Computed values

Crystal, Space group, Case, Functional, Remark, a_iso(¹⁷O) [MHz], Anisotropic ¹⁷O hyperfine coupling constant b (A∥ = a + 2b) [MHz], Oxygen-17 quadrupole coupling constant (QCC) [MHz], Site spin magnetisation (Voronoi-cell integration) [electrons]
monoclinic HfO2, P21/c, "Ti–Si defect pair (Ti_Hf–Si_Hf), charge +1, spin 1/2, about C1 symmetry, nucleus: O with 3 Hf at 2.07 to 2.18 Å and 1 O at 2.16 Å, 2.16 Å from the atom with the most spin", DD-PBE0 on HSE06 geometries, "a lower, rearranged state exists", -71.9, -76.9, -6.72, 0.471